Fe2ScIn3S8 (R-3m), +1.5% biaxial strain in the (0001) plane
functional: PBE
unit-cell parameter a: 7.664 Å
cell parameter along the c axis: 18.02 Å
crystal density: 4.116 g cm⁻³
average nearest-neighbour interatomic distance: 2.430 Å
minimum distance from S to its nearest neighbors: 2.325 Å
maximum first-shell bond length around sulfur: 2.678 Å

CoPtGeSi (P21), +2.4% uniaxial strain along [100]
functional: PBE
mean atomic volume: 13.9 Å³/atom